DFT results

Within revPBE, Pt$_{2}$PdCoSi$_{4}$ (Pm) is found to have an E$_{form}$ of -0.58 eV per atom. LaYAl$_{2}$O$_{6}$ (P4/mmm) was studied in PBEsol, where its lattice parameter a equals 3.725 Å, its c-axis length equals 7.447 Å, its mass density equals 6.071 g cm⁻³, its mean nearest-neighbour distance equals 2.006 Å, its d$_{min}$(La–first shell) equals 2.634 Å and its longest center-to-vertex distance in the La coordination polyhedron equals 2.670 Å. Within PBEsol, La2RuScO6 (P4/mmm) is found to have a calculated electronic band gap of 0.00 eV. PbSiAsSb (R3m) was studied in LDA, where its elastic constant C$_{11}$ equals 64.96 GPa, its elastic constant C$_{12}$ equals 20.46 GPa, its elastic constant C$_{13}$ equals 9.25 GPa, its elastic constant C$_{33}$ equals 32.25 GPa and its elastic constant C$_{44}$ equals -6.37 GPa.